Calculated properties

Calculations on the (110) surface of TiMnIrZn in F-43m (6.3 Å film) with PBEsol (remark: doubtful) yield a total magnetic moment per atom of 0.64 μ_B/atom.
Calculations on the (110) surface of Ti4RuCoCu2 in P4mm (4.3 Å film) with PBEsol yield a total magnetic moment per atom of 0.00 μ_B/atom.